First-principles data

Formula, Symmetry, Case, Theory, Remark, Result
polar orthorhombic (Pca21) HfO2 with Sr on 6.25% of the cation sites and Mo on 6.25% of the cation sites, -, "stress-free, one quasi-random Hf28Sr2Mo2O64 cell, uniform polarization reversal through the tetragonal structure", r2SCAN+rVV10, this method missed its lab check; real films switch at far lower fields, "forward-switching intrinsic E_c, from the steepest gradient of the energy–polarization path 6.8 MV/cm; intrinsic coercive field for backward switching, from the steepest slope of the energy path 8.9 MV/cm"
bare iridium (111) substrate, -, "band of the symmetric C-H stretch of CH2 bonded to C and Ir (one mode per cell) at the reacting site after the step ZnEt* → Zn* + Et* (earlier: ZnEt2 dissociates at its bond to Et), 1.0 nm² cell", rev-vdW-DF2, not checked against measurements; the product may have lower forms, surface-normal component of the infrared intensity per cell 1.3 km/mol
CH3OH on Rh(211) with 1.7 preadsorbed MeCp ligands per nm², -, 1.78 nm² cell, optB88-vdW//rev-vdW-DF2, the same calculation in rev-vdW-DF2 missed its lab check on clean surfaces; the layer has a lower arrangement that the search missed; the clean surface's cell may differ in width, change in adsorption energy relative to the clean surface (positive = weaker binding) -0.01 eV
TiSi2, "Fddd, #70", "added P atom, having taken the site of one Si, which it pushed off, with a the shortest axis and c the longest", PBEsol + defect scattering theory, not checked against measurements; a host atom left its site as it relaxed; probably only metastable against splitting into two defects, "average residual resistivity per at.% over crystal directions, dilute limit 10.6 μΩ cm per at.%"
hydroxylated α-Al2O3(0001) surface with 15.3 bridging OH groups per nm², -, "band of the rock of CH2 bonded to C and Si (mixed with the Si-C stretch of CH2 bonded to C and Si; the lower in wavenumber of 2 such; one mode per cell) at the reacting site after the step O-H* + Si(nPr)Cl3 → O-Si(nPr)Cl2* + HCl, 1.4 nm² cell", PBEsol, such values missed their lab check in r2SCAN+rVV10; the product may have lower forms, harmonic vibrational frequency 718 1/cm
amorphous indium zinc oxide with an atomic In:Zn ratio of 1:5, -, metal with a share of the trapped electrons at an O vacancy (charge 0), LAK on r2SCAN geometries, "such values missed their lab check, which had only other elements; a learned potential made the glass; some sites may ionize in a larger cell; some sites include a lasting rearrangement of the glass", "mean abs(C_Q) of ¹¹⁵In over 11 sites where the atom is In 209 MHz; smallest ¹¹⁵In NMR quadrupolar coupling magnitude C_Q among 11 sites where the atom in question is indium 76 MHz; maximum magnitude of the ¹¹⁵In quadrupolar coupling constant C_Q over 11 In sites 354 MHz; standard deviation (1σ) of the magnitude of the ¹¹⁵In quadrupolar coupling constant C_Q over 11 In sites 100 MHz; absolute value of C_Q(¹¹⁵In), averaged over the 5 sites with 3-fold oxygen coordination 291 MHz; absolute value of C_Q(¹¹⁵In), averaged over the 5 sites with 4-fold oxygen coordination 144 MHz"
bare molybdenum (110) substrate, -, "band of the N-C stretch of CH2 bonded to two Mo and N (mixed with the N-C stretch of CH3 bonded to N; one mode per cell) at the reacting site after the step NMe2* → MeN=CH2* + H* (earlier: NMe2 is adsorbed alone), 1.1 nm² cell", PBEsol, such values missed their lab check in r2SCAN+rVV10; the product may have lower forms, harmonic vibrational frequency 889 1/cm
bare Cu(111) slab, -, "Ga atom (bonded to 3 F, and to Cu of the surface) of intact adsorbed GaF3, coverage 1.14 per nm²", RPBE ΔSCF on r2SCAN+rVV10 geometries, "its lab check passed, but had no case like this; its calibration, in a metal, may not carry over", "Ga 2p3/2 binding energy (referenced to the Fermi level, calibrated to one measured line) 1116.21 eV"
O vacancy with added H near the interface of SiO2 on relaxed Si0.5Ge0.5(001), -, 0.0 Å into the amorphous SiO2 from interface 1, HISS, one site in one model; a metastable level in HSE06; the same calculation in HSE06 missed its lab check, "E_t − E_v (+1/0), Si0.5Ge0.5 0.72 eV; E_t − E_v (0/-1), Si0.5Ge0.5 0.48 eV"
clean Ge(100)-p(2×2) with buckled dimers, -, "Al atom (in CH3Al; bonded to C, and to 3 Ge of the surface) of the adsorbed product of the step AlMe2* → AlMe* + Me* (earlier: AlMe3 monomer dissociates at its bond to Me), coverage 0.78 per nm²", PBEsol ΔSCF on r2SCAN+rVV10 geometries, "its lab check passed, but had no case like this; its calibration, in a metal, may not carry over; the product may have lower forms", "Al 2p3/2 BE (vs. E_vac of the adsorbate-free surface, one-point calibration to experiment) 77.76 eV"
bare cobalt (0001) substrate, -, "band of the skeletal bend at C bonded to two C, Co and N (mixed with the Co-C stretch of C bonded to two C, Co and N; the highest in wavenumber of 3 such; one mode per cell) at the reacting site after the step aniline → NHPh* + H* (aniline dissociates at a bond to H), 0.8 nm² cell", r2SCAN+rVV10, not checked against measurements; the product may have lower forms, surface-normal component of the infrared intensity per cell 1.4 km/mol
a-In–Ga–Zn–O with cation ratio In:Ga:Zn = 1:1:2, -, "Ga atom (bonded to 4 O at 1.81 to 1.88 Å), defect-free, quenched sample 8", HSE06 on r2SCAN geometries, such values missed their lab check; a learned potential made the glass, ⁷¹Ga QCC (C_Q) -12.7 MHz
amorphous indium gallium oxide with an atomic In:Ga ratio of 1:5, -, "O atom (bonded to 3 Ga; 3.26 Å from the defect) at an O vacancy (charge +2; the missing O was bonded to 1 In and 2 Ga; nearest metals In at 2.3 Å, Ga at 2.5 Å, Ga at 2.9 Å, Ga at 3.1 Å and Ga at 3.3 Å)", r2SCAN, "not checked against measurements; a learned potential made the glass; includes a lasting rearrangement of the glass; without the cell's charged background, about 0.2 eV higher per unit of positive charge; with the core hole its sign may differ", initial-state oxygen 1s core-electron binding energy minus its mean value in the film without defects 0.55 eV; initial-state ΔBE(O 1s) vs. the same atom without the defect 0.09 eV
reaction Ni(acac)* → Ni(CH3C(O)CHC(CH2)O)* + H* on Si-terminated NiSi2(111), -, acac: acetylacetonate, r2SCAN+rVV10//rev-vdW-DF2, "the same calculation in rev-vdW-DF2 missed its lab check; the barrier may be too low, as DFT didn't follow the whole path", reaction barrier measured from the adsorbed reactant 0.67 eV
"adsorbed Al(CH3)2Cl splitting into adsorbed Al(CH3)Cl and adsorbed CH3 on the Al-terminated (110) facet of Al3Ta, precovered with 8.6 CH3O nm⁻²", -, 1.4 nm² cell, rev-vdW-DF2, "this method missed its lab check on clean surfaces' barriers; the layer has a lower arrangement that the search missed; the surface itself rearranges; the layer rearranges into a higher form than its reference, and a lower one may exist", "apparent activation barrier, referenced to the gas-phase reactant 1.23 eV"
the reaction Ni(Me-amd)2* → Ni(Me-amd)* + Me-amd* on Al-terminated NiAl(100), -, "Me-amd: N,N'-dimethylacetamidinate", harmonic transition-state theory on r2SCAN+rVV10//rev-vdW-DF2, the same calculation in rev-vdW-DF2 missed its lab check on barriers, "200 °C forward rate constant, log10(k/s⁻¹) 10.3; 300 °C forward rate constant, log10(k/s⁻¹) 10.7; 400 °C forward rate constant, log10(k/s⁻¹) 11.0; log10 k_b (s⁻¹ per site, unit coverages) at 300 °C 4.3; log10 of the reactive uptake coefficient per gas-surface collision at T = 300 °C 0.0"
cubic In2O3, -, "hydrogen–carbon defect pair (H_i–C_O), net spin 1 μB at charge +2 and 0 μB at charge +1", HSE06 + one-dimensional multiphonon theory, "it has rearranged away from the named sites; one charge is never the lowest (negative U); a lower electronic state was found; other routes probably dominate; such values missed their lab check badly, and real capture can be far faster", "electron capture cross-section σ_n at room temperature via direct multiphonon emission, defect charge q = +2 before capture 1.2e-15 cm²; electron capture cross-section σ_n at 150 K via direct multiphonon emission, defect charge q = +2 before capture 9.4e-16 cm²; electron capture cross-section σ_n at 450 K via direct multiphonon emission, defect charge q = +2 before capture 1.3e-15 cm²; C_n (300 K, direct multiphonon capture, defect charge q = +2 before capture) 3.1e-08 cm³/s; apparent activation energy for thermally activated electron capture, from σ_n(T) near 300 K, capture at charge +2 0.01 eV"
Fd-3m Ge_(1−x)Mg_x with x = 0.781% (3.4×10²⁰ substitutional Mg atoms per cm³), -, "periodic array of neutral dopants, at the undoped r2SCAN lattice, no spin-orbit coupling, conduction band edge taken at L", r2SCAN, the same calculation in HSE06 missed its lab check; the band is ill-defined at some k-points, doping-induced increase in optical bandgap 0.466 eV
bare Ru(0001) slab, -, "C atom (in C3H9Si; bonded to 3 H and Si) of the adsorbed product of the step SiMe3(NMe2) → SiMe3* + NMe2*, coverage 0.99 per nm²", r2SCAN ΔSCF on r2SCAN+rVV10 geometries, not checked against measurements; the product may have lower forms, "core-level C 1s binding-energy shift (relative to C bonded to 3 H and Si in gaseous SiMe3(NMe2), after adding the adsorbate-free surface's work function) -0.94 eV; initial-state C 1s CLS (ref.: C bonded to 3 H and Si in gas-phase DMATMS, work function Φ of the adsorbate-free surface added) 1.28 eV; relaxation contribution to the C 1s XPS chemical shift (referenced to C with 3 H and one Si as bonded neighbors in TMSDMA vapor, work function of the surface before adsorption added) -2.22 eV"
"vacancy-compensated Al-doped ZrO2 in the antipolar Pbca structure, 12.5% Al on cation sites, 3.12% V_O on O sites", -, "clamped to the polar phase's (001) plane at +2% biaxial strain, in its own lowest orientation, one quasi-random Zr28Al4O62 cell", PBEsol, not checked against measurements, energy with respect to the monoclinic-phase film 97.7 meV per formula unit
gaseous ZrI4, -, name: zirconium tetraiodide, binary-encounter-Bethe (BEB) theory on G0W0 levels//ωB97X-D3(BJ), not checked against measurements, total EI cross section (70 eV) 26.0 Å²; total EI cross section (100 eV) 23.7 Å²; total EI cross section (200 eV) 17.1 Å²; total EI cross section (500 eV) 9.40 Å²; total EI cross section (1000 eV) 5.54 Å²
NH2-terminated α-cristobalite SiO2(101) at 4.9 NH2 nm⁻², -, "etch step (*O)2SiF2 + HCl(g) → (*O)SiClF2 + *OH (HCl breaking the Si-O back bond; once the site has reacted with 1 HF), 1.63 nm² cell", HSE06-D3(BJ)//r2SCAN+rVV10 with a CCSD(T) cluster correction, "r2SCAN+rVV10 missed its lab check on barriers; the surface is metastable, as it has a lower form", E_TS (relative to separated reactants) 1.20 eV; backward barrier from a reaction intermediate 0.73 eV
gaseous SiF2(OH), -, name: difluoro(hydroxo)silicon, G0W0@ωB97X-D3(BJ)//ωB97X-D3(BJ), not checked against measurements, "vertical ionization energy from occupied level 7 (counted from the HOMO, degenerate levels as one) 16.7 eV; vertical ionization energy from occupied level 8 (counted from the HOMO, degenerate levels as one) 17.1 eV; vertical ionization energy from occupied level 9 (counted from the HOMO, degenerate levels as one) 17.8 eV; vertical ionization energy from occupied level 10 (counted from the HOMO, degenerate levels as one) 18.6 eV; vertical ionization energy from occupied level 11 (counted from the HOMO, degenerate levels as one) 20.4 eV; vertical ionization energy from occupied level 12 (counted from the HOMO, degenerate levels as one) 32.5 eV"
HfO2, "Pca21, #29", "strontium dopant on a hafnium site, net spin 2 μB at charge +2 and 1 μB at charge +1, in a metastable form at charge +1", HSE06, the same atoms are lower as another defect, offset ΔQ of the potential energy curve minima for charge states +2 and +1 3.22 amu^½ Å; largest shift in atomic position between the relaxed +2 and +1 charge states 0.24 Å
HfZrO4, Pc, "Ga on Hf's site next to a vacancy of O, on the O site with 2 Hf + 1 Zr neighbours at a mean 2.11 Å, net spin 1 μB at charge 0 and 0 μB at charge -1", HSE06, one charge is never the lowest (negative U), offset ΔQ of the potential energy curve minima for charge states 0 and -1 7.06 amu^½ Å; largest shift in atomic position between the relaxed 0 and -1 charge states 0.80 Å
aluminum adatom on tungsten (211), -, -, transition-state theory on r2SCAN+rVV10 with PBEsol's prefactor, this method missed its lab check on barriers; the program warned about an electronic state; the slab's magnetism may be an artefact, "rate constant k_hop(25 °C) per path, easiest direction 24000 s⁻¹; rate constant k_hop(100 °C) per path, easiest direction 1.1e+06 s⁻¹; rate constant k_hop(250 °C) per path, easiest direction 8.6e+07 s⁻¹; rate constant k_hop(400 °C) per path, easiest direction 9.7e+08 s⁻¹"
Si2N2O/Si(001) interface with a nearby oxygen vacancy, -, "1.9 Å into the amorphous Si2N2O from interface 1, at a site bonded to 2 Si", HSE06, one site in one model; a metastable level; this method missed its lab check, "E(+2/+1) − E_V, with E_V of Si 0.49 eV; CTL (+2/+1) depth below the Si CBM 0.64 eV; E_t − E_v (+2/+1), a-Si2N2O 2.06 eV; trap depth below the conduction band of amorphous Si2N2O, +2/+1 transition 2.95 eV"
Ti36Si54O10 in the amorphous state, -, melt-quenched, PBEsol, not fully relaxed; a learned potential made the glass, gravimetric density 3.97 g/cm3
clean θ-TaN(0001) slab terminated in Ta, -, "ordered monolayer of the amine C10H6F17N (R-NH2 → RNH2*, R = 1H,1H,2H,2H-perfluorodecyl), 3.84 molecules per nm², 2 per cell", optB88-vdW on rev-vdW-DF2 geometries, not checked against measurements; noisy by about 0.05 eV, work function of the bare surface 5.26 eV
CaF2, "Fm-3m, #225", "fluorine–yttrium defect pair (F_i–Y_Ca), in its lowest form at each charge", HSE06, not checked against measurements, "V_rel (q = 0) 3.6 Å³; biaxial strain coefficient of the defect formation energy ((001) plane, tensile positive), lowest value over all orientations, charge state 0 -31 meV/%; upper bound over defect orientations of the formation energy change per unit tensile biaxial strain in the (001) plane, defect charge 0 -27 meV/%; strain derivative of the defect formation energy for uniaxial stress along [110] (tensile strain positive), charge state 0, minimum over defect orientations -8 meV/%; highest slope of formation energy vs. tensile strain among defect orientations, uniaxial stress along [110], charge 0 -7 meV/%"
wurtzite GaN with Sr on 4.17% of the cation sites and Ti on 4.17% of the cation sites, -, "stress-free, one quasi-random Ga44Sr2Ti2N48 cell, uniform polarization reversal through the layered hexagonal structure", HSE06 on r2SCAN+rVV10 geometries, not checked against measurements, "energy barrier to polarisation reversal, ΔE_b 444.3 meV per formula unit"
pre-reaction complex of the gas-phase abstraction Sc(N(CH3)2)3 + NH2 → Sc(CH3NCH2)(N(CH3)2)2 + NH3, -, doublet, r2SCAN-D4//ωB97X-D3(BJ), not checked against measurements, H − H(separated reactants) at 298 K -205.9 kJ/mol